Crystal  Symmetry  System  Method  Remark  Result
HfZrTi2O8  Pm  neutral Ti vacancy (site 1 of 2), 24-atom cell  PBEsol  -  total magnetic moment per cell 2 Bohr magnetons
Ba2ZrHfO6  P4/mmm  neutral antisite Zr on the Ba sublattice (Zr_Ba), periodic cell with 30 atoms  revPBE  doubtful: the moment doesn't fit the electron count, so bands are partly filled on this k-mesh  total magnetic moment per cell 1.842 Bohr magnetons; maximum site-projected spin moment 1.018 Bohr magnetons
15R-silicon carbide  -  neutral missing Si atom (v_Si) (site 2 of 5), periodic cell with 70 atoms  PBEsol+D3(BJ)  -  total magnetic moment per cell 2 Bohr magnetons; maximum site-projected spin moment 0.200 Bohr magnetons
CdZnO2  P3m1  Cu atom occupying a Zn lattice site (Cu_Zn), ε_biaxial = -2.4%, strain plane (0001) in the ordered-cell basis, doping level 1/9  PBEsol  -  total magnetic moment per cell 1.074 Bohr magnetons; maximum site-projected spin moment 0.559 Bohr magnetons
MgZnF4  Cmmm  neutral missing F atom (v_F) (next to 2 Mg and 1 Zn), biaxially strained by -2% in the (001) plane (tetragonal {001}), cell of 24 atoms  TPSS  doubtful  total magnetic moment per cell 1 Bohr magnetons
ferroelectric orthorhombic hafnia  -  Nb atom occupying a Hf lattice site (Nb_Hf), on 1 of 8 sublattice sites  r2SCAN  -  total magnetic moment per cell 1 Bohr magnetons; maximum site-projected spin moment 0.464 Bohr magnetons
In4Ga3As7  Cm  neutral missing In atom (v_In) (site 3 of 4), periodic cell with 42 atoms  r2SCAN+rVV10  doubtful: the moment doesn't fit the electron count, so bands are partly filled on this k-mesh  total magnetic moment per cell 0.532 Bohr magnetons; maximum site-projected spin moment 0.037 Bohr magnetons
CdMgTe2  P3m1  Sb atom occupying a Te lattice site (Sb_Te) (next to 3 Cd and 1 Mg), +1.6% (0001) epitaxial strain, dopant fraction 1/18  mBJ  -  total magnetic moment per cell 1 Bohr magnetons; maximum site-projected spin moment 0.210 Bohr magnetons
TiSnSe4  P3m1  vanadium atom occupying a Ti lattice site, on 1 of 4 sublattice sites  r2SCAN  doubtful: the moment doesn't fit the electron count, so bands are partly filled on this k-mesh  total magnetic moment per cell 1.165 Bohr magnetons; maximum site-projected spin moment 1.541 Bohr magnetons
HfZr2TiO8  Cmmm  P atom occupying an O lattice site (P_O) (next to 1 Hf and 2 Zr), on 1 of 16 sublattice sites  LDA  -  total magnetic moment per cell 1 Bohr magnetons; maximum site-projected spin moment 0.257 Bohr magnetons
W3MoSe8  P-6m2  As atom occupying a Se lattice site (As_Se) (site 1 of 4), on 1 of 24 sublattice sites  r2SCAN+rVV10  doubtful  total magnetic moment per cell 0.226 Bohr magnetons; maximum site-projected spin moment 0.042 Bohr magnetons
TlVC2  R3m  neutral missing Tl atom (Va_Tl), periodic cell with 28 atoms  PBE  doubtful: the moment doesn't fit the electron count, so bands are partly filled on this k-mesh  total magnetic moment per cell 0.782 Bohr magnetons; maximum site-projected spin moment 0.078 Bohr magnetons
TiSiC2  P1  neutral Si vacancy (site 2 of 4), 48-atom cell  PBE  doubtful: the moment doesn't fit the electron count, so bands are partly filled on this k-mesh  total magnetic moment per cell 1.343 Bohr magnetons; maximum site-projected spin moment 0.384 Bohr magnetons
Mg2CdSnO4  Pm  Cu atom occupying a Mg lattice site (Cu_Mg) (site 1 of 2), on 1 of 8 sublattice sites  vdW-DF-cx  doubtful  total magnetic moment per cell 0.421 Bohr magnetons; maximum site-projected spin moment 0.183 Bohr magnetons
GeSi5N8  Pm  neutral missing Si atom (v_Si) (site 2 of 5), periodic cell with 28 atoms  PBEsol  -  total magnetic moment per cell 3.991 Bohr magnetons; maximum site-projected spin moment 0.657 Bohr magnetons
Zn3Pb5O8  P4mm  Ga atom occupying a Pb lattice site (Ga_Pb) (site 1 of 5), on 1 of 10 sublattice sites  vdW-DF-cx  doubtful  total magnetic moment per cell 0.375 Bohr magnetons; maximum site-projected spin moment 0.129 Bohr magnetons
MgZn7O8  P3m1  P atom occupying an O lattice site (P_O) (site 7 of 8), on 1 of 24 sublattice sites  PBEsol  -  total magnetic moment per cell 1 Bohr magnetons; maximum site-projected spin moment 0.249 Bohr magnetons
Ga3AlN4  P3m1  neutral interstitial Al (Al_i), periodic cell with 32 atoms  WC  doubtful  total magnetic moment per cell 0.059 Bohr magnetons; maximum site-projected spin moment 0.013 Bohr magnetons
WMoS3Se  P3m1  Bi atom occupying a Se lattice site (Bi_Se), on 1 of 4 sublattice sites  HSE06  doubtful  total magnetic moment per cell 0.008 Bohr magnetons; maximum site-projected spin moment 0.004 Bohr magnetons
In2Ga3AlN6  P3m1  Zn atom occupying an In lattice site (Zn_In) (site 2 of 2), on 1 of 8 sublattice sites  PBEsol  doubtful  total magnetic moment per cell 0.204 Bohr magnetons; maximum site-projected spin moment 0.024 Bohr magnetons
ZnV2O6  C2  neutral H interstitial, 36-atom cell  PBE  -  total magnetic moment per cell 1 Bohr magnetons
Sr2NiTeO6  I4/m  Ca atom occupying a Sr lattice site (Ca_Sr), on 1 of 6 sublattice sites  PBEsol  not the ground state  total magnetic moment per cell 6.002 Bohr magnetons; maximum site-projected spin moment 1.538 Bohr magnetons
zinc-blende cadmium selenide  -  Cu atom occupying a Cd lattice site (Cu_Cd), on 1 of 16 sublattice sites  r2SCAN  doubtful  total magnetic moment per cell 1 Bohr magnetons
HfZr2S6  P-3m1  Bi atom occupying a Hf lattice site (Bi_Hf), on 1 of 4 sublattice sites  LDA  doubtful  total magnetic moment per cell 0.100 Bohr magnetons; maximum site-projected spin moment 0.009 Bohr magnetons
MgZnO2  P3m1  neutral missing Mg atom (v_Mg) (site 3 of 3), periodic cell with 36 atoms  PBEsol  doubtful: the moment doesn't fit the electron count, so bands are partly filled on this k-mesh  total magnetic moment per cell 1.821 Bohr magnetons; maximum site-projected spin moment 0.305 Bohr magnetons
yttrium niobate  P21  neutral interstitial Y (Y_i), periodic cell with 24 atoms  LDA  doubtful  total magnetic moment per cell 0.019 Bohr magnetons; maximum site-projected spin moment 0.005 Bohr magnetons
layered α-lithium aluminum oxide  -  neutral missing Al atom (v_Al), periodic cell with 64 atoms  PBEsol  -  total magnetic moment per cell 3 Bohr magnetons; maximum site-projected spin moment 0.304 Bohr magnetons
NaYS2  R-3m  neutral Y vacancy, 28-atom cell  mBJ  -  total magnetic moment per cell 3 Bohr magnetons; maximum site-projected spin moment 0.364 Bohr magnetons
InGa2PAs2  P3m1  Si atom occupying a Ga lattice site (Si_Ga) (next to 1 As and 3 P), on 1 of 8 sublattice sites  PW91  doubtful  total magnetic moment per cell 0.305 Bohr magnetons; maximum site-projected spin moment 0.032 Bohr magnetons
AlGaN2  P3m1  neutral missing Ga atom (v_Ga) (site 1 of 2), periodic cell with 32 atoms  PBEsol  doubtful: the moment doesn't fit the electron count, so bands are partly filled on this k-mesh  total magnetic moment per cell 2.817 Bohr magnetons; maximum site-projected spin moment 0.438 Bohr magnetons
Zr3SiO8  P-43m  neutral missing Zr atom (v_Zr), periodic cell with 48 atoms  WC  -  total magnetic moment per cell 4 Bohr magnetons; maximum site-projected spin moment 0.530 Bohr magnetons
dolomite-type BaB2TiO6  R-3  V substituting for Ti, 1 in 4  PBE+U  -  total magnetic moment per cell 1 Bohr magnetons; maximum site-projected spin moment 0.973 Bohr magnetons